DFT results

With HSE06, we obtain for substitutional Sb on the Hf site (SbHf) in hafnon (HfSiO₄) (net spin 1 μB at charge -2 and 0 μB at charge -3) (remark: one charge is never the lowest (negative U)) a (−2/−3) level relative to the valence band maximum of 6.45 eV and a (−2/−3) level's depth below the conduction band minimum of 0.79 eV.
Calculations on a C atom (in C9H21O3Ti; bonded to H, O and 2 C; one of 3 alike) of the adsorbed product of the step O-H* + Ti(OiPr)4 → O-Ti(OiPr)3* + iPrOH on bixbyite-phase In₂O₃(111) after hydroxylation, with 3.4 OH/nm² in bridging positions (coverage 0.56 per nm²) with r²SCAN on r²SCAN+rVV10 geometries (remark: the product may have lower forms) yield a ground-state Bader charge of C of 0.50 e, a final-state Bader charge of C, including the core-hole charge of -0.59 e, a change in adsorbate Bader electron population from the ground state to the core-hole state (overestimates electron transfer) of 0.15 and an initial-state C 1s CLS range over like atoms (max − min) of 0.52 eV.
With r²SCAN+rVV10, we obtain for the ligand transfer F* + Ga(NMe2)3 → NMe2* + GaF(NMe2)2, which hands NMe2 to a top Mg atom (originally bonded to 5 F) on (110) facet of MgF₂ (1.58 nm² cell) a qTS(Mg) of the reacting atom (Bader) of 1.77 e, a qTS(F) of the reacting atom (Bader) of -0.85 e, a qTS(Ga) of the reacting atom (Bader) of 1.81 e and a qTS(N) of the reacting atom (Bader) of -1.24 e.
With r²SCAN+rVV10, we obtain for the reaction 1/2 S2(g) → S(surface) on (010) surface of NiSi (indexed in Pnma with b as the shortest axis), initially clean, following adsorption of 10.6 sulfur atoms per nm² (1.13 nm² cell) (remark: not checked against measurements; a rebuilt layer, which a real surface needn't reach; the starting surface has a lower form) a ΔEr averaged over coverage from 0 to this value of -2.04 eV and an average reaction energy from 7.1 per nm² to this coverage of -1.09 eV.